| Crystal | Space group | System | Method | Result |
|---|---|---|---|---|
| CaCu4Al8 | C2/m | Hg substituting for Al (14-fold site), 1 in 16 | LDA | density of states N(E) averaged over approximately E_F ± 0.4 eV 0.240 states/eV per atom |
| ScBiTe₃ | R3m | - | rVV10 | bulk modulus 34 GPa |